Simulation summary

Calculations on the reaction Ru(tmm)(CO)3 → Ru(tmm)(CO)2* + CO (Ru(tmm)(CO)3 = tricarbonyl(trimethylenemethane)ruthenium) at a full inhibitor layer of butanoic acid (bound by nPrCOOH + OH* → C4H7O2* + H2O; 0.7 per nm²) on SiOCH, modeled as methylated amorphous SiO₂ with 2.8 Si-CH₃ and 1.4 OH per nm² (1.45 nm² cell, gas at 10 Pa) with transition-state theory on optB88-vdW//r²SCAN+rVV10 (remark: not checked against measurements; one patch of a glass that a learned potential made; the slab may have a lower form; with estimated vibrations) yield an Arrhenius activation energy for product desorption into the gas phase at 250 °C of 0.23 eV and a log10 of the rate coefficient for desorption of the gaseous product in s⁻¹ at 250 °C of 11.8.
Calculations on the reaction MoO2Cl2 → MoO2Cl* + Cl* at a full inhibitor layer of butylphosphonic acid (bound by BuPO3H2 → PC4H10O3* + ½ H2; 5.9 per nm²) on clean Mo(110) surface (1.54 nm² cell) with optB88-vdW//r²SCAN+rVV10 (remark: not checked against measurements; from a constrained structure, not a true saddle; its electronic state is in doubt; the adsorbed precursor is ionized, so this holds only at about one per cell; the inhibitors move aside, over an unknown barrier) yield a reaction barrier from the adsorbed state of 5.94 eV.
Calculations on S substituting for Si at the coincidence interface of B20 CoSi(001) with Ta-terminated WC-type TaN(0001) (one solute atom per 1.54 nm², matched at 8:21 surface cells, rotated by 0°, TaN strained by -0.5% and -1.5%) with r2SCAN (remark: not checked against measurements; an idealized interface, with no sites tried inside the TaN; the host has moments that may be an artifact; the interface was relaxed in a higher electronic state) yield an energy of the solute at its most stable segregation site minus that on a substitutional site in bulk CoSi of -1.91 eV.
Calculations on the product complex in the Zr(SiH₃)F₃ + SiH₃F silylation channel of the gas-phase ZrF₄ + Si₂H₆ reaction (singlet) with ωB97M-V//ωB97X-D3(BJ) (remark: not checked against measurements) yield an enthalpy relative to the separated reactants at 298 K of 57.0 kJ/mol.
Calculations on the gas-phase dissociative ionization e⁻ + Ga(CH2SiMe3)Cl2 → Ga(CH2SiMe3)Cl + Cl⁺ + 2 e⁻ with B2GP-PLYP-D3(BJ)//ωB97X-D3(BJ) (remark: not checked against measurements) yield a 0 K thermochemical limit for the reaction of 17.24 eV.
With r2SCAN, we obtain for zirconium diboride (No. 191) (AlB2-type structure, in shear on (10-11) along [-12-10], other stresses relaxed) an ε_⊥ (normal to the slip plane) at shear strain γ = 29.8% of 15.9 %.
Calculations on the surface reaction CH₂N(CH₂)CHC(CH₂)O_ads → CH₂NCHC(CH₂)O_ads + CH₂_ads over Cu(111) with r²SCAN+rVV10//rev-vdW-DF2 (remark: not checked against measurements) yield a ΔE_rxn (species adsorbed separately) of 0.45 eV.
Calculations on a single Mo adatom on monolayer WSe2 with PBEsol (remark: the same calculation in r2SCAN+rVV10 missed its lab check on metal adatoms) yield an E_ads (vs. isolated atom, negative = bound) of -0.958 eV.